Simulation summary

## CdSiP2 [I-42d]
r²SCAN+rVV10 results
lattice thermal conductivity in its best direction at 300 K by the Boltzmann equation in r2SCAN: 13.22 W/(m K)

## Pd3Sn2As [#36]
r2SCAN results
bulk modulus: 116 GPa

## NaGaP [#164]
r2SCAN results
energy of formation: -0.41 eV/atom

## TiVO4 [#109]
r²SCAN+U results
shear modulus: 118 GPa
Young's modulus: 307 GPa

## GeSe2 [#43], wavelength: 470, thickness: 400, diameter: 20, bias: 0.8, gap: G0W0, bands: semilocal
a photodiode's simulation (drift-diffusion, with G0W0's gap and AMSET on r²SCAN's bands) results
quantum efficiency at 470 nm: 0.00 %
bandwidth-efficiency product: 0.00 GHz

## Mg3Ga2S6 [#146]
r2SCAN results
lattice thermal conductivity along a at 300 K by the Boltzmann equation in r2SCAN: 6.23 W/(m K)
lattice thermal conductivity along b at 300 K by the Boltzmann equation in r2SCAN: 6.23 W/(m K)
lattice thermal conductivity along c at 300 K by the Boltzmann equation in r2SCAN: 6.16 W/(m K)
free path beyond which half of the heat is carried at 300 K by the Boltzmann equation in r2SCAN: 84.7 nm
mean lattice thermal conductivity with one isotope of each element at 300 K by the Boltzmann equation in r2SCAN: 6.26 W/(m K)
share of the heat-carrying phonons' scattering that is by four-phonon collisions at 300 K by the Boltzmann equation in r2SCAN: 7.7 %

## MnCo(310) [#221]
r2SCAN results
work function: 3.97 eV

## NaInSe2 [#166], temperature: 300, carriers: electrons, doping: 19
r²SCAN's bands with HSE06's correction to the gap (with spin-orbit coupling) results
calculated band gap with spin-orbit coupling: 1.79 eV